PBEsol+DMFT gives Sr2FeO2F2 (I4/mmm) a calculated Eg of 1.67 eV.

LAK gives Ca4Mg2Sb3As (Cm) (on the lattice of Sr4Mg2Sb3As) a calculated Eg of 1.47 eV.

HSE06 hybrid DFT gives Pd (palladium) (+0.75% biaxial strain in the (111) plane) a calculated Eg of 0.00 eV. In the lab, unstrained Pd (Fm-3m) shows a band gap of 0 eV (a metal, no gap).

DD-r²SCANH gives rock-salt silver chloride (Fm-3m) a calculated Eg of 3.20 eV. In experiments on it, the band gap is 3.25 eV (0 K, indirect).